According to r²SCAN+U+rVV10, orthorhombic FeNaCl₄ (P2₁2₁2₁, no. 19) has a total magnetic moment per atom of 0.00 μ_B/atom. According to r²SCAN+rVV10, monoclinic BC₈N (Pm, no. 6) has a total magnetic moment per atom of 0.00 μ_B/atom. According to DFT (PBE), orthorhombic MoCeC₂ (Pnma, no. 62) has a total magnetic moment per atom of 0.00 μ_B/atom. At the hybrid DFT (HSE06) level, orthorhombic Ni₂K₃F₈ (Pmma, no. 51) shows a total magnetic moment per atom of 0.00 μ_B/atom. According to DFT (r2SCAN), cubic Ni₂RbN (Fd3̄m, no. 227) has a total magnetic moment per atom of 0.50 μ_B/atom. According to DFT (r2SCAN), dolomite (CaMgC₂O₆) has a total magnetic moment per atom of 0.00 μ_B/atom. At the DFT (r2SCAN) level, trigonal Mo₃Mn₂O₈ (P3m1, no. 156) shows a total magnetic moment per atom of 0.00 μ_B/atom. At the DFT (r2SCAN) level, tetragonal ordered Sr₀.₅Ca₀.₅F₂ (P4/mmm, no. 123) shows a total magnetic moment per atom of 0.00 μ_B/atom. According to rev-vdW-DF2, tetragonal AcOCl (P4/nmm, no. 129) has a total magnetic moment per atom of 0.00 μ_B/atom. At the DFT (r2SCAN) level, orthorhombic MgCaBaTe₂Se (Cmcm, no. 63) shows a total magnetic moment per atom of 0.00 μ_B/atom. At the DFT (r2SCAN) level, hexagonal NiSr (P6₃/mmc, no. 194) shows a total magnetic moment per atom of 0.20 μ_B/atom. According to DFT (PBE), orthorhombic MnEuSi (Pnma, no. 62) has a total magnetic moment per atom of 1.37 μ_B/atom.